{"formula": "TaV2Ni6Hg3", "sg": "Cmmm", "xc": "PET-OMat-S (machine-learned potential)", "Hill-averaged shear modulus G_H [GPa]": 45.07, "Young's modulus (Voigt–Reuss–Hill average) [GPa]": 122.4, "ν_H": 0.358, "longitudinal sound speed in the polycrystalline material [km s⁻¹]": 4.149, "speed of sound (shear waves, polycrystal) [km s⁻¹]": 1.950, "Debye temperature from elastic constants [K]": 268.3}
{"formula": "Ag3TlGa2Se6", "sg": "C2/m", "xc": "PET-OMAD-S (machine-learned potential)", "Hill-averaged shear modulus G_H [GPa]": 25.05, "Young's modulus (Voigt–Reuss–Hill average) [GPa]": 66.88, "ν_H": 0.335, "longitudinal sound speed in the polycrystalline material [km s⁻¹]": 3.634, "speed of sound (shear waves, polycrystal) [km s⁻¹]": 1.810, "Debye temperature from elastic constants [K]": 220.4}